compound & case & method & remark & result \\
\hline
PSG with a 1:8 P:Si atomic ratio (modeled as Si₃₂P₄O₇₄) & one CH4 molecule, at the bottleneck in one periodic cell, closest contact 2.44 Å between H of the gas and O of the glass, opening centred 2.82 Å from the nearest atom of the undisturbed structure & transition-state theory on r²SCAN+rVV10 & not checked against measurements; the glass is a bond-switching model; bonds of the glass change; the gas only turns or shifts at the saddle; counted from a lower form of the glass; one of the path's saddles is unconfirmed, so the barrier may be too low; uncertain by an order of magnitude or more; a real film may be far more permeable & decadic logarithm of the gas permeability coefficient in mol·m⁻¹·s⁻¹·Pa⁻¹ for that cell at infinite dilution and 25 °C -37.6; decadic logarithm of the gas permeability coefficient in mol·m⁻¹·s⁻¹·Pa⁻¹ for that cell at infinite dilution and 200 °C -29.3; decadic logarithm of the gas permeability coefficient in mol·m⁻¹·s⁻¹·Pa⁻¹ for that cell at infinite dilution and 400 °C -25.0; decadic logarithm of the gas permeability coefficient in mol·m⁻¹·s⁻¹·Pa⁻¹ for that cell at infinite dilution and 900 °C -20.5 \\
amorphous SiOCN with 11% H (modelled as Si40O40N18C10H14) & one NH3 molecule & transition-state theory on rev-vdW-DF2 on r²SCAN+rVV10 geometries & not checked against measurements; the glass is a bond-switching model; uncertain by an order of magnitude or more; a real film may be far more permeable & dilute-gas permeability at 200 °C (log10 of the value in mol/(m s Pa), median of 5 cells) -22.3; dilute-gas permeability at 400 °C (log10 of the value in mol/(m s Pa), median of 5 cells) -20.3 \\
OSG (SiCOH) with a Si-CH₂-Si to Si-O-Si ratio of 1:3 (Si₃₂C₁₆O₄₈H₃₂ cell) & one CO2 molecule & transition-state theory on rev-vdW-DF2 on r²SCAN+rVV10 geometries & not checked against measurements; the glass is a bond-switching model; uncertain by an order of magnitude or more; a real film may be far more permeable; in some cells a lower path may be missing & dilute-gas permeability at 200 °C (log10 of the value in mol/(m s Pa), median of 5 cells) -21.8; dilute-gas permeability at 400 °C (log10 of the value in mol/(m s Pa), median of 5 cells) -19.8 \\
a-C:H with 36 at.% H (modeled as C₉₆H₅₄) & one Ar atom, at the bottleneck in one periodic cell, closest contact 2.04 Å between Ar of the gas and H of the glass, opening centred 1.6 Å from the nearest atom of the undisturbed structure & transition-state theory on r²SCAN+rVV10 & not checked against measurements; the glass is a bond-switching model; uncertain by an order of magnitude or more; a real film may be far more permeable & decadic logarithm of the gas permeability coefficient in mol·m⁻¹·s⁻¹·Pa⁻¹ for that cell at infinite dilution and 25 °C -53.9; decadic logarithm of the gas permeability coefficient in mol·m⁻¹·s⁻¹·Pa⁻¹ for that cell at infinite dilution and 200 °C -39.3; decadic logarithm of the gas permeability coefficient in mol·m⁻¹·s⁻¹·Pa⁻¹ for that cell at infinite dilution and 400 °C -31.9 \\
a-SiOC (9 at.% C, H-free, Si₄₂C₁₀O₆₄ supercell) & one CO molecule & transition-state theory on rev-vdW-DF2 on r²SCAN+rVV10 geometries & not checked against measurements; the glass is a bond-switching model; for the intact gas, which may also react with the glass; uncertain by an order of magnitude or more; a real film may be far more permeable & dilute-gas permeability at 25 °C (log10 of the value in mol/(m s Pa), median of 5 cells) -27.2; dilute-gas permeability at 200 °C (log10 of the value in mol/(m s Pa), median of 5 cells) -22.8; dilute-gas permeability at 400 °C (log10 of the value in mol/(m s Pa), median of 5 cells) -20.5; dilute-gas permeability at 900 °C (log10 of the value in mol/(m s Pa), median of 5 cells) -18.1 \\
amorphous Si₄₀O₇₀ (SiOₓ, x = 1.75) & one Ar atom, bottleneck geometry for a single cell: centre to nearest atom of the empty glass 1.96 Å, ring composition 7 Si and 7 O, shortest guest–glass separation Ar···O 2.60 Å & transition-state theory on r²SCAN+rVV10 & not checked against measurements; the glass is a bond-switching model; uncertain by an order of magnitude or more; a real film may be far more permeable & decadic logarithm of the gas permeability coefficient in mol·m⁻¹·s⁻¹·Pa⁻¹ for that cell at infinite dilution and 200 °C -26.5; decadic logarithm of the gas permeability coefficient in mol·m⁻¹·s⁻¹·Pa⁻¹ for that cell at infinite dilution and 400 °C -22.8; decadic logarithm of the gas permeability coefficient in mol·m⁻¹·s⁻¹·Pa⁻¹ for that cell at infinite dilution and 900 °C -19.0 \\
amorphous carbon-doped silicon oxide (SiCOH) with a methyl/Si molar ratio of two thirds (represented by Si₂₇C₁₈O₄₅H₅₄) & one HF molecule & transition-state theory on r²SCAN on r²SCAN+rVV10 geometries & not checked against measurements; the glass is a bond-switching model; uncertain by an order of magnitude or more; a real film may be far more permeable; in some cells what the saddle joins is unconfirmed, or a lower path may be missing, or the top is approximate, as no saddle converged, or the gas only turns or shifts at the saddle, or one of the path's saddles is unconfirmed, so the barrier may be too low & dilute-gas permeability at 200 °C (log10 of the value in mol/(m s Pa), median of 5 cells) -12.5; dilute-gas permeability at 400 °C (log10 of the value in mol/(m s Pa), median of 5 cells) -12.6 \\
a-HfO₂ & one Kr atom & transition-state theory on r²SCAN on r²SCAN+rVV10 geometries & not checked against measurements; a learned potential made the glass; uncertain by an order of magnitude or more; a real film may be far more permeable; in some cells the gas only turns or shifts at the saddle, or the barrier is only a lower bound for its path, or a lower path may be missing, or one of the path's saddles is unconfirmed, so the barrier may be too low & dilute-gas permeability at 25 °C (log10 of the value in mol/(m s Pa), median of 5 cells) -130.7; dilute-gas permeability at 200 °C (log10 of the value in mol/(m s Pa), median of 5 cells) -87.7; dilute-gas permeability at 400 °C (log10 of the value in mol/(m s Pa), median of 5 cells) -65.9 \\
a-Al₂O₃ & one H2O molecule & transition-state theory on r²SCAN on r²SCAN+rVV10 geometries & not checked against measurements; a learned potential made the glass; may hold only below about 10^-6 Pa; for the intact gas, which may also react with the glass; may be too low, as a cell with no path isn't counted; uncertain by an order of magnitude or more; a real film may be far more permeable; in some cells the gas reacts beyond the saddle, or a lower path may be missing & log10 of the permeability in mol/(m s Pa) (dilute gas, 25 °C, median from one cell) -56.0 \\
borophosphosilicate glass with three B and two P to 14 Si (modelled as Si28B6P4O75) & one NH3 molecule, at one cell's bottleneck, in a ring of 8 Si, 3 B, 1 P and 12 O atoms, centred 2.08 Å from the nearest atom of the undisturbed glass, closest contact H to O 1.91 Å & transition-state theory on r²SCAN+rVV10 & not checked against measurements; the glass is a bond-switching model; a lower path may be missing; uncertain by an order of magnitude or more; a real film may be far more permeable & decadic logarithm of the gas permeability coefficient in mol·m⁻¹·s⁻¹·Pa⁻¹ for that cell at infinite dilution and 200 °C -23.0; decadic logarithm of the gas permeability coefficient in mol·m⁻¹·s⁻¹·Pa⁻¹ for that cell at infinite dilution and 400 °C -20.9; decadic logarithm of the gas permeability coefficient in mol·m⁻¹·s⁻¹·Pa⁻¹ for that cell at infinite dilution and 900 °C -18.7 \\
a-Al₂SiO₅ & one H2O molecule & transition-state theory on r²SCAN on r²SCAN+rVV10 geometries & not checked against measurements; a learned potential made the glass; for the intact gas, which may also react with the glass; uncertain by an order of magnitude or more; a real film may be far more permeable; in some cells a lower path may be missing, or one of the path's saddles is unconfirmed, so the barrier may be too low & dilute-gas permeability at 200 °C (log10 of the value in mol/(m s Pa), median of 5 cells) -28.3; dilute-gas permeability at 400 °C (log10 of the value in mol/(m s Pa), median of 5 cells) -24.7; dilute-gas permeability at 900 °C (log10 of the value in mol/(m s Pa), median of 5 cells) -21.0 \\
hydrogenated amorphous silicon carbide (SiC:H) with 42% H (modelled as Si40C44H60) & one CO2 molecule & transition-state theory on rev-vdW-DF2 on r²SCAN+rVV10 geometries & not checked against measurements; the glass is a bond-switching model; for the intact gas, which may also react with the glass; uncertain by an order of magnitude or more; a real film may be far more permeable; in some cells the barrier is only a lower bound for its path & dilute-gas permeability at 25 °C (log10 of the value in mol/(m s Pa), median of 5 cells) -48.9; dilute-gas permeability at 200 °C (log10 of the value in mol/(m s Pa), median of 5 cells) -36.7; dilute-gas permeability at 400 °C (log10 of the value in mol/(m s Pa), median of 5 cells) -30.5 \\